DFT results

1. Cu2STe [I-42d], neutral S-on-Te antisite, 32-atom cell, from the pure elements: r2SCAN defect formation energy -0.30 eV
2. TaNb5As2P4 [P1], neutral P vacancy (site 3 of 4), 48-atom cell, from the pure elements: MACE-MPA-0+D3(BJ) (machine-learned potential) defect formation energy 3.98 eV
3. Cd2HgZnS4 [Pmm2], neutral Cd vacancy, 32-atom cell, from the pure elements: PET-OMAD-S (machine-learned potential) defect formation energy 3.76 eV
4. AlZr2C [R-3m, no. 166], v_Zr^{×}, 28-atom cell, from the pure elements: PBEsol defect formation energy 5.51 eV
5. InPd2Yb2 [P4/mbm, no. 127], v_Pd^{×}, 40-atom cell, from the pure elements: r2SCAN defect formation energy 1.41 eV
6. MgGe2I6 [P-1, no. 2], Mg_i^{×}, 36-atom cell, from the pure elements: LDA (remark: doubtful: it includes the strain energy of another functional's geometry) defect formation energy 0.13 eV
7. Fe2TiSr3O9 [P-3m1, no. 164], v_Sr^{×} (site 2 of 2), 45-atom cell, from the pure elements: PBEsol defect formation energy 7.54 eV
8. Ru2Y4Mg3 [P2/m, no. 10], Ru_Mg^{×} (10-fold site), 36-atom cell, from the pure elements: TM (remark: doubtful: it includes the strain energy of another functional's geometry) defect formation energy 0.59 eV
9. Si5C [P2/m], neutral Si interstitial, 24-atom cell, C-rich: PET-OMat-S (machine-learned potential) defect formation energy 1.73 eV
10. Al2Cu3Y [P6/mmm, no. 191], v_Al^{×}, 54-atom cell, from the pure elements: mBEEF (remark: doubtful: it includes the strain energy of another functional's geometry) defect formation energy 1.85 eV
11. MnCr2V [F-43m, no. 216], Va_Cr^{×} (next to 4 Cr and 4 V), 32-atom cell, from the pure elements: MS-B86bl (remark: doubtful: it includes the strain energy of another functional's geometry) defect formation energy 2.71 eV
12. In3PAs2 [P3m1, no. 156], v_As^{×} (site 1 of 4), 48-atom cell, from the pure elements: r2SCAN+rVV10 (remark: doubtful: it includes the strain energy of another functional's geometry) defect formation energy 2.79 eV
13. MgRh2PdB [P4/mmm], neutral B-on-Pd antisite, 30-atom cell, from the pure elements: r2SCAN+SOC (remark: doubtful: it includes the strain energy of another functional's geometry) defect formation energy 0.22 eV
14. ordered W1.5Mo1.5Al [R32, no. 155], v_W^{×}, 32-atom cell, from the pure elements: PBEsol defect formation energy 3.51 eV
15. α-cristobalite germanium(IV) oxide, v_Ge^{×}, 24-atom cell, O-rich: optB86b-vdW (remark: doubtful: it includes the strain energy of another functional's geometry) defect formation energy 6.04 eV
16. GaPd5Mg [P4/mmm, no. 123], v_Pd^{×} (11-fold site), 28-atom cell, from the pure elements: LDA (remark: doubtful: it includes the strain energy of another functional's geometry) defect formation energy 1.40 eV